Computed values

| compound | symmetry | theory | result |
|---|---|---|---|
| Ca3MgAu4 | P4/mmm, no. 123 | r²SCAN | stiffness coefficient c11 85.0 GPa; stiffness coefficient c12 48.2 GPa; stiffness coefficient c13 49.0 GPa; stiffness coefficient c33 95.8 GPa; stiffness coefficient c44 22.3 GPa; stiffness coefficient c66 32.6 GPa |
| V3PN | Cmcm, no. 63 | r²SCAN | vanadium 3d density of states at the Fermi energy per eV per vanadium atom 0.94; phosphorus 3p density of states at the Fermi energy per eV per phosphorus atom 0.11; nitrogen 2p density of states at the Fermi energy per eV per nitrogen atom 0.072 |
| Rb2Pb(CO3)2 | R-3m, no. 166 | r2SCAN shifted to the HSE06 gap | lowest photon energy with direct absorption coefficient α_dir ≥ 1 μm⁻¹ 5.17 eV; computed absorption onset energy minus bandgap 0.24 eV; lowest photon energy with direct absorption coefficient α_dir ≥ 10 μm⁻¹ 5.28 eV; α_dir(589 nm) 0.00 per μm; ideal solar conversion efficiency of a 0.5 micron thick PV cell without phonon-assisted absorption 0.0 % |
| CaAgO2 | Cmme, no. 67 | r²SCAN | ΔEf -1.73 eV atom⁻¹ |